Task: estimate the the RPA on a reaction (on r2SCAN's orbitals) result for Y2IrGe2 (C2/m).
Answer: ΔE(RPA) for releasing Y(s) 1.65 eV per Y atom